Calculated properties

crystal & space group & functional & volume [A^3/atom] \\
\hline
Y$_2$Fe$_2$CSi$_2$ & C2/m & r²SCAN+SOC & 15.3 \\
Ta$_2$ZrN$_3$ & Ima2 & PET-OMat-S (machine-learned potential) & 12.1 \\